Simulation summary

With r2SCAN+rVV10, we obtain for La₄ThP₅ in No. 87 an EFG tensor eigenvalue Vzz for La of 1.85 ×10²¹ V/m², a η of the EFG at La of 0.15, a magnitude of the La quadrupole coupling constant of 9.20 MHz, a highest nuclear quadrupole resonance frequency of lanthanum of 1.97 MHz, an EFG tensor eigenvalue Vzz for Th of 9.75 ×10²¹ V/m² and a η of the EFG at Th of 0.00.

With HSE06, we obtain for Ca₂TaMoO₆ in No. 14 a largest sphere-integrated Mo moment magnitude of 1.67 μB.

With r2SCAN, we obtain for NbPd₄Cu₂ in No. 1 a N(EF) of 0.50 per eV per atom.

With r2SCAN, we obtain for Pt₆AgIn₈ in No. 148 a volume-normalised absorption cross-section of a small spherical particle in water over 400–700 nm of 17 μm²/μm³ and a volume-normalised absorption cross-section of a small spherical particle in water over 700–1350 nm of 6.9 μm²/μm³.

With r2SCAN+rVV10, we obtain for Li(H2S)(SH) in C2/m an EFG tensor eigenvalue Vzz for Li of 0.071 ×10²¹ V/m², a η of the EFG at Li of 0.72, a magnitude of the Li quadrupole coupling constant of 0.069 MHz and a highest nuclear quadrupole resonance frequency of lithium of 0.037 MHz.

With r2SCAN, we obtain for aluminium sulfide in No. 9 a me* (DOS) of 1.9 m_0, an effective DOS Nc (T = 300 K) of 6.5e+19 cm^-3, an E_CB2 − E_CB1 of 0.30 eV, an effective mass (holes) of 1.8 m_0, a hole density-of-states effective mass of 3.9 m_0 and an effective DOS Nv (T = 300 K) of 1.9e+20 cm^-3.

With r2SCAN+U, we obtain for Ca(VO)₂(PO₄)₂·4H₂O in No. 1 a pressure derivative of the band gap of 11.3 meV/GPa, a theoretical dE_g/d ln V of -0.90 eV, a theoretical V(∂Eg^dir/∂V) of -0.85 eV, a volume scaling exponent of the magnetic moment of 0.15 and an inverse volume compressibility of 79.6 GPa.

Calculations on Sr₂PtIn in No. 38 with r2SCAN yield a volume of 31 A^3/atom.

With r2SCAN, we obtain for Ag5TeO4 in C2/m a heat of formation of -0.4 eV per atom.

Calculations on Rb₂KAgF₅ in No. 12 with r2SCAN yield a heat of formation of -2.4 eV per atom.

With r2SCAN+rVV10, we obtain for CsYIn2Br6 in R3 a 4p orbital population per Br atom (occupied states) of 5.4 and a barycentre of the filled part of the Br 4p band referenced to the valence band edge Ev of -2.25 eV.

With r2SCAN+U, we obtain for Li2NiO3 in C2/m a theoretical E_gap of 1.6 eV.

Calculations on CaPd₄Zn₂ in No. 69 with r2SCAN yield an intraband plasma frequency of 4.77 eV, an rms electron group velocity at EF of 7.33 ×10⁵ m/s, a ρ0λ product of 16.3 ×10⁻¹⁶ Ω m², an ωp,min of 4.04 eV, a maximum plasma frequency of 5.72 eV and a resistivity × MFP along the best axis of 12.4 ×10⁻¹⁶ Ω m².

With r2SCAN shifted to the HSE06 gap, we obtain for LiPrHf₂N₄ in No. 63 (remark: 4f levels left out) a theoretical absorption onset relative to the band gap of 0.74 eV, a direct absorption onset at α = 10 μm⁻¹ of 2.34 eV, a linear absorption coefficient (direct transitions, 589 nm) of 7.3 per μm and an ideal PCE at 0.5 μm absorber thickness (direct transitions only) of 14.3 %.

With r2SCAN+rVV10, we obtain for AgSCl in No. 8 a theoretical E_gap of 0.3 eV.

Calculations on La₂Co₂Br in No. 187 with r2SCAN yield a μ0M of 0.24 T and a spin polarization at the Fermi level of -43 %.